When the second transition state in the aqueous oxidation of the Ge-Ge bond of Ge(GeH3)(OH)F-GeH3 (a cluster model of germanium) by H2O2 (3 further explicit waters, etchant at 1 mol/L, multistep oxidation; at this point: Ge-O forms, Ge-Ge breaks and O-O breaks) is calculated with B3LYP-D4/C-PCM, the r(Ge–Ge_leaving) is 2.547 Å and the magnitude of the unstable-mode frequency is 488 cm-1. When the second transition state in the aqueous oxidation of the Ge-Ge bond of Ge(GeH3)2(OH)-GeH3 (a cluster model of germanium) by peracetic acid with HF (3 further explicit waters, etchant at 1 mol/L, its parts already together, multistep oxidation; at this point: 2 Ge-O bonds form, Ge-Ge breaks and O-O breaks) is calculated with B3LYP-D4/C-PCM, the r(Ge–Ge_leaving) is 2.570 Å, the magnitude of the unstable-mode frequency is 507 cm-1, the forming Ge–O bond distance is 3.126 Å and the angle between the forming bond and the leaving-group bond is 94 deg. We ran B3LYP-D4/C-PCM on the intermediate in the aqueous cleavage of the Ge-Ge bond of GeH-Ge at a corner of a ten-atom cage cut from germanium and capped with H, as on a (111) face (a cluster model of germanium) by HF (3 further explicit waters, etchant at 1 mol/L, dissociative path; at this point: with the bond broken and nothing in its place) and found that its r(Ge–Ge_leaving) is 3.218 Å. When the first intermediate in the aqueous cleavage of the Ge-Ge bond of Ge(OH)3-GeH3 (a cluster model of germanium) by OH⁻ with N(CH3)4⁺ (3 further explicit waters, etchant at 1 mol/L, its parts already together, associative path; at this point: adduct) is calculated with B3LYP-D4/C-PCM, the r(Ge–Ge_leaving) is 2.452 Å.